We ran PBE on WNbVSi6 (space group #3) and found that its average W-site bond length (10 nearest neighbors) is 2.656 Å.